Simulation summary

Within r²SCAN+U, YPu₃O₈ [#166] is found to have an ε2^inter(3 eV) of 2.3 and an ε2^inter(5 eV) of 3.6.